{"compound": "LaCu2Si", "space_group": "R-3m", "method": "r2SCAN", "nearest neighbours (Cu–Si) [Å]": 2.41, "nearest neighbours (La–Cu) [Å]": 3.05}
{"compound": "BrF4·2HF", "space_group": "Pc", "method": "r2SCAN+rVV10", "nearest neighbours (H–F) [Å]": 0.97, "nearest neighbours (Br–F) [Å]": 1.82}
{"compound": "LaHgO2Cl", "space_group": "P21/m", "method": "r2SCAN", "nearest neighbours (Hg–O) [Å]": 1.99, "nearest neighbours (La–O) [Å]": 2.42, "nearest neighbours (Hg–Cl) [Å]": 3.05}
{"compound": "RbScP2S6", "space_group": "Fdd2", "method": "r2SCAN+rVV10", "nearest neighbours (P–S) [Å]": 2.02, "nearest neighbours (Sc–S) [Å]": 2.56, "nearest neighbours (Rb–S) [Å]": 3.23}
{"compound": "La2Pd3GeSi4", "space_group": "P-4m2", "method": "r2SCAN", "nearest neighbours (Pd–Si) [Å]": 2.44, "nearest neighbours (Ge–Si) [Å]": 2.55, "nearest neighbours (La–Si) [Å]": 3.26}
{"compound": "Fe5NiIr6", "space_group": "Cmmm", "method": "r2SCAN", "nearest neighbours (Fe–Ir) [Å]": 2.57, "nearest neighbours (Ni–Ir) [Å]": 2.57}
{"compound": "VRuP2", "space_group": "Pmc21", "method": "r2SCAN", "nearest neighbours (Ru–P) [Å]": 2.34, "nearest neighbours (V–P) [Å]": 2.36}
{"compound": "CuMg2Co3O8", "space_group": "R3m", "method": "r2SCAN+U", "nearest neighbours (Co–O) [Å]": 1.88, "nearest neighbours (Cu–O) [Å]": 1.89, "nearest neighbours (Mg–O) [Å]": 1.92}
{"compound": "CuZrI6", "space_group": "C2", "method": "r2SCAN+U+rVV10", "nearest neighbours (Cu–I) [Å]": 2.57, "nearest neighbours (Zr–I) [Å]": 2.75}
{"compound": "Sc2NbCo5B2", "space_group": "P4/mbm", "method": "r2SCAN", "nearest neighbours (Co–B) [Å]": 2.08, "nearest neighbours (Nb–Co) [Å]": 2.57, "nearest neighbours (Sc–B) [Å]": 2.59}
{"compound": "K6OTe2", "space_group": "P-3m1", "method": "r2SCAN+rVV10", "nearest neighbours (K–O) [Å]": 2.58, "nearest neighbours (K–Te) [Å]": 3.58}
{"compound": "ordered Ca2Mg0.5Zn0.5", "space_group": "P4/mmm", "method": "r2SCAN", "nearest neighbours (Ca–Zn) [Å]": 3.20, "nearest neighbours (Ca–Mg) [Å]": 3.42}
{"compound": "Zr6RuGa2", "space_group": "P-62m", "method": "r2SCAN", "nearest neighbours (Zr–Ru) [Å]": 2.65, "nearest neighbours (Zr–Ga) [Å]": 2.94}
{"compound": "Bi2MgTiO6", "space_group": "P21/c", "method": "r2SCAN", "nearest neighbours (Ti–O) [Å]": 1.98, "nearest neighbours (Mg–O) [Å]": 2.08, "nearest neighbours (Bi–O) [Å]": 2.27}
{"compound": "YAg7F12", "space_group": "P-1", "method": "r2SCAN", "nearest neighbours (Ag–F) [Å]": 2.08, "nearest neighbours (Y–F) [Å]": 2.16}
{"compound": "HgFeCl2", "space_group": "C2/m", "method": "r2SCAN+U+rVV10", "nearest neighbours (Fe–Cl) [Å]": 2.47, "nearest neighbours (Hg–Hg) [Å]": 3.51}